According to harmonic transition-state theory on r2SCAN+rVV10//rev-vdW-DF2, the reaction Cu(P(CH3)3)(Cp)* → Cu(cyclo[CCHCHCHCH])(P(CH3)3)* + H* on Al/Cu-terminated θ-CuAl2(101) (remark: the same calculation in rev-vdW-DF2 missed its lab check on barriers; a bond is so stretched that an adsorbate may be little more than its pieces) has a log10 of the forward rate constant in s⁻¹ (200 °C) of 2.8, a log10 of the forward rate constant in s⁻¹ (300 °C) of 4.6 and a log10 of the forward rate constant in s⁻¹ (400 °C) of 5.9.
At the DFT-r2SCAN level, an O atom (bonded to 4 Zn at 1.88 to 2.13 Å) in amorphous indium zinc oxide with an atomic In:Zn ratio of 1:5 (defect-free, quenched sample 4) (remark: such values missed their lab check; a learned potential made the glass) shows a quadrupole coupling C_Q of ¹⁷O of 3.60 MHz and a field-gradient asymmetry η of 0.52.
At the harmonic transition-state theory on rev-vdW-DF2 level, H loss from SiH$_{4}$* to give SiH$_{3}$* and H* on the Si-terminated (10$\bar{1}$2) facet of TaSi$_{2}$ already carrying 17.7 Ta adatoms per nm² (1.53 nm² cell) (remark: this method missed its lab check on clean surfaces' barriers; the layer has a lower arrangement that the search missed) shows a log10 of the reaction probability per collision from the gas (300 °C) of 0.0.
According to DFT-HSE06, gallium on the hafnium site complexed with tantalum on the hafnium site in ordered Hf$_{0.5}$Zr$_{0.5}$O$_{2}$ (Pc, #7) (polar orthorhombic phase, Hf and Zr in alternate (001) planes, charge -1, spin 1/2, about C1 symmetry, nucleus: Ta with 7 O at 1.98 to 2.33 Å, part of the defect and with the most spin) (remark: transition-metal guests' couplings missed their lab check; the orbital term is left out, and may be large; the isotropic part lacks core polarization; in a test radical the isotropic part was over 25% off the all-electron value) has an axial ¹⁸¹Ta hyperfine coupling b (A∥ = a + 2b) of -76.1 MHz.
At the LAK on r2SCAN geometries level, an O atom (bonded to 2 In and 2 Zn; 3.33 Å from the defect) at an O vacancy holding one H (charge +1; as H on metal; the missing O was bonded to 1 In and 2 Zn; nearest metals Zn at 1.7 Å, Zn at 1.7 Å, Zn at 2.8 Å, In at 3.0 Å and In at 3.3 Å) in amorphous mixed oxide of indium, gallium and zinc in the atomic proportions 1:1:4 (remark: such values missed their lab check; a learned potential made the glass; includes a lasting rearrangement of the glass) shows a quadrupole coupling C_Q of ¹⁷O of -1.56 MHz.
According to DFT-r2SCAN, a V_O–F pair near the orthorhombic Hf$_{0.5}$Zr$_{0.5}$O$_{2}$(100)/amorphous SiO$_{2}$ heterointerface (5.7 Å into the amorphous SiO2 from interface 1) (remark: one site in one model; includes a wider rearrangement of the stack; not checked against measurements) has a passivation reaction energy (negative if exothermic) exchanging atoms with F2 molecules (Fermi level at mid-gap of orthorhombic Hf0.5Zr0.5O2) of -4.44 eV and a passivation reaction energy (negative if exothermic) from HF, releasing 1/2 H2 (Fermi level at mid-gap of orthorhombic Hf0.5Zr0.5O2) of -1.62 eV.
At the r2SCAN+rVV10 level, the reaction Ta-N + HBr → Ta-Br + H-N of one molecule with one Ta-N bond in amorphous-phase Ta$_{3}$N$_{5}$ (at one 2.04 Å bond picked as typical, with the attacked Ta bonded to 5 N, and the leaving N to 4 Ta at angles of 97°, 98° and 140° to the bond, in the product) (remark: a learned potential made the glass; other bonds change too; the molecule splits at another bond first; the attacked bond doesn't fully break) shows a distance from the attacked Ta to the leaving N of 2.27 Å, a distance from the attacked Ta to the molecule's Br of 2.60 Å, a distance from the molecule's Br to the transferred H of 2.32 Å and a distance from the leaving N to the transferred H of 1.04 Å.
According to r2SCAN molecular dynamics, one impact of a neutral 50 eV Ar atom on hydroxylated monoclinic HfO2(-111), with 2.3 terminal OH and 2.3 bridging OH per nm², after 3.1 exchanges per nm² of OH for Cl (incident along the normal, aimed at a point 0.1 Å from the highest Hf atom, on a line that passes 1.87 Å from O at the top and 0.10 Å from Hf 1.0 Å below the top, slab at 0 K, depths below the host's highest atom, negative above it) (remark: the pseudopotentials make the closest collision's repulsion too high; one trajectory, not a mean) has a distance from the projectile to its nearest atom (at 24.6 fs) of 1.38 Å, a distance from the projectile to its nearest atom (at 33.2 fs) of 2.36 Å, a distance from the projectile to its nearest atom (at 39.6 fs) of 2.83 Å, a distance from the projectile to its nearest atom (at 45.9 fs) of 3.18 Å and a distance from the projectile to its nearest atom (at 52.3 fs) of 3.55 Å.